Computed values

## MnNiS2 (R-3m), (10-10) surface, 4.8 Å film
LDA results
mean distance to the nearest neighbour: 2.137 Å
distance between the film's outermost nuclei: 3.711 Å
shortest distance between two atoms: 2.062 Å

## SiO2 (Pna21), (010) slab, 10.7 Å thin film
PBE results
mean distance to the nearest neighbour: 1.601 Å
distance between the film's outermost nuclei: 9.742 Å
shortest distance between two atoms: 1.523 Å